{"formula": "ordered Cd0.875Zn0.125Te", "sg": "No. 216", "case": "Te-on-Zn antisite defect", "xc": "DD-RSH-CAM", "double acceptor level (-2/-1) above E_v [eV]": 1.56, "double acceptor level (-2/-1) below E_c [eV]": 0.45}
{"formula": "MgSi2B12", "sg": "Pnma", "case": "Sb on Si's site, site 4c at 0.42 0.25 0.1", "xc": "DD-RSH-CAM", "remark": "further charges may be stable", "donor level (0/+1) above E_v [eV]": 2.65, "donor level (0/+1) below E_c [eV]": 0.09}
{"formula": "Ga2O3 (gallia)", "sg": "No. 60", "case": "Al-on-Ga substitution", "xc": "r2SCAN with HSE06 band edges", "donor level (0/+1) above E_v [eV]": 1.01, "donor level (0/+1) below E_c [eV]": 3.29}
{"formula": "CdCu2SiSe4", "sg": "No. 31", "case": "missing Cu atom", "xc": "hybrid DFT (HSE06)", "acceptor level (-1/0) above E_v [eV]": 0.07, "acceptor level (-1/0) below E_c [eV]": 1.50}
{"formula": "Sb2AsS2", "sg": "No. 12", "case": "Br-on-S substitution, 4i site at (0.2, 0, 0.74)", "xc": "r2SCAN+rVV10 with HSE06 band edges", "remark": "further charges may be stable", "donor level (0/+1) above E_v [eV]": 0.64, "donor level (0/+1) below E_c [eV]": 0.00}
{"formula": "ordered Mg0.5Zn0.5Se", "sg": "No. 26", "case": "missing Se atom, on the 2a site, fractional coordinates 0, 0.17, 0.38", "xc": "hybrid DFT (HSE06)", "transition level (0/+2) above E_v [eV]": 1.74, "transition level (0/+2) below E_c [eV]": 1.26, "acceptor level (-1/0) above E_v [eV]": 2.94, "acceptor level (-1/0) below E_c [eV]": 0.06}
{"formula": "Hg2CdZnS4", "sg": "I-42m", "case": "N on S's site", "xc": "r2SCAN with HSE06 band edges", "remark": "further charges may be stable", "triple donor level (+2/+3) above E_v [eV]": 0.29, "triple donor level (+2/+3) below E_c [eV]": 1.08, "transition level (-1/+2) above E_v [eV]": 0.44, "transition level (-1/+2) below E_c [eV]": 0.93}
{"formula": "Bi2Mg2Ca", "sg": "No. 164", "case": "missing Mg atom", "xc": "hybrid DFT (HSE06)", "acceptor level (-1/0) above E_v [eV]": 0.01, "acceptor level (-1/0) below E_c [eV]": 1.10, "double acceptor level (-2/-1) above E_v [eV]": 0.06, "double acceptor level (-2/-1) below E_c [eV]": 1.06}
{"formula": "BaPd2S4", "sg": "P21/m", "case": "Br on S's site, site 2e at 0.8 0.25 0.51", "xc": "hybrid DFT (HSE06)", "donor level (0/+1) above E_v [eV]": 0.70, "donor level (0/+1) below E_c [eV]": 1.08, "acceptor level (-1/0) above E_v [eV]": 1.30, "acceptor level (-1/0) below E_c [eV]": 0.49}
{"formula": "orthorhombic zinc silicon nitride", "case": "P-on-Si substitution", "xc": "hybrid DFT (HSE06)", "donor level (0/+1) above E_v [eV]": 4.78, "donor level (0/+1) below E_c [eV]": 0.05}
{"formula": "polar orthorhombic hafnium dioxide", "sg": "No. 29", "case": "missing Hf atom paired with a Ti-on-Hf substitution", "xc": "PBE0", "remark": "Ti_Hf–v_Hf(-4) may not be converged; Ti_Hf–v_Hf can rearrange into a lower defect", "transition level (-4/-2) above E_v [eV]": 2.36}
{"formula": "Al2CS", "sg": "No. 122", "case": "S-on-Al antisite defect", "xc": "DD-RSH-CAM", "acceptor level (-1/0) above E_v [eV]": 2.03, "acceptor level (-1/0) below E_c [eV]": 0.88}
{"formula": "SrAu2S2", "sg": "I41/amd", "case": "Au on Sr's site", "xc": "r2SCAN+rVV10 with HSE06 band edges", "transition level (-1/+1) above E_v [eV]": 0.59, "transition level (-1/+1) below E_c [eV]": 1.83, "double acceptor level (-2/-1) above E_v [eV]": 2.38, "double acceptor level (-2/-1) below E_c [eV]": 0.04}
{"formula": "Cr2GaRbO8", "sg": "No. 12", "case": "Cr-on-Ga antisite defect", "xc": "r2SCAN with HSE06 band edges", "remark": "further charges may be stable", "double donor level (+1/+2) above E_v [eV]": 0.31, "double donor level (+1/+2) below E_c [eV]": 3.46, "donor level (0/+1) above E_v [eV]": 1.35, "donor level (0/+1) below E_c [eV]": 2.41}
{"formula": "Sr3BN3", "sg": "P4/mmm", "case": "B vacancy", "xc": "r2SCAN with HSE06 band edges", "donor level (0/+1) above E_v [eV]": 0.83, "donor level (0/+1) below E_c [eV]": 0.50, "triple acceptor level (-3/-2) above E_v [eV]": 1.26, "triple acceptor level (-3/-2) below E_c [eV]": 0.07}
{"formula": "double perovskite MgLa2GeO6", "case": "Ge-on-Mg antisite defect", "xc": "r2SCAN with HSE06 band edges", "transition level (0/+2) above E_v [eV]": 4.32, "transition level (0/+2) below E_c [eV]": 1.67, "transition level (-2/0) above E_v [eV]": 5.55, "transition level (-2/0) below E_c [eV]": 0.45}
{"formula": "ScI3", "sg": "R-3", "case": "interstitial I", "xc": "r2SCAN+rVV10 with HSE06 band edges", "acceptor level (-1/0) above E_v [eV]": 1.67, "acceptor level (-1/0) below E_c [eV]": 1.38}
{"formula": "HgAg2GeTe2S2", "sg": "No. 5", "case": "H interstitial defect", "xc": "hybrid DFT (HSE06)", "donor level (0/+1) above E_v [eV]": 0.86, "donor level (0/+1) below E_c [eV]": 0.00}
{"formula": "h-BN", "sg": "P63/mmc", "case": "C on B's site next to a vacancy of B", "xc": "hybrid DFT (HSE06)", "acceptor level (-1/0) above E_v [eV]": 2.61, "acceptor level (-1/0) below E_c [eV]": 2.94, "double acceptor level (-2/-1) above E_v [eV]": 4.01, "double acceptor level (-2/-1) below E_c [eV]": 1.54}
{"formula": "PdBaS2", "sg": "No. 63", "case": "P-on-S substitution", "xc": "r2SCAN+rVV10 with HSE06 band edges", "donor level (0/+1) above E_v [eV]": 0.55, "donor level (0/+1) below E_c [eV]": 0.65, "acceptor level (-1/0) above E_v [eV]": 1.14, "acceptor level (-1/0) below E_c [eV]": 0.05}
{"formula": "SnSiSe3", "sg": "P21/c", "case": "Sn on Se's site, site 4e at 0.51 0.72 0.81", "xc": "r2SCAN+rVV10 with HSE06 band edges", "donor level (0/+1) above E_v [eV]": 0.33, "donor level (0/+1) below E_c [eV]": 1.88, "acceptor level (-1/0) above E_v [eV]": 1.10, "acceptor level (-1/0) below E_c [eV]": 1.11, "double acceptor level (-2/-1) above E_v [eV]": 1.14, "double acceptor level (-2/-1) below E_c [eV]": 1.07}
{"formula": "GaN (gallium(III) nitride)", "case": "F interstitial defect paired with a Fe-on-Ga substitution", "xc": "DFT (r2SCAN)", "remark": "Fe_Ga–F_i can rearrange into a lower defect", "acceptor level (-1/0) above E_v [eV]": 0.98}
{"formula": "Ba3SnTeS4", "sg": "Cmcm", "case": "F on Te's site", "xc": "r2SCAN+rVV10 with HSE06 band edges", "transition level (-1/+1) above E_v [eV]": 1.40, "transition level (-1/+1) below E_c [eV]": 1.35}
{"formula": "α-Al2O3", "sg": "R-3c", "case": "Hf on Al's site next to Si on Al's site", "xc": "PBE0", "remark": "Hf_Al–Si_Al(-4) can rearrange into a lower defect; some electrons of Hf_Al–Si_Al(-4) may be the host's own", "transition level (-4/-2) above E_v [eV]": 8.22}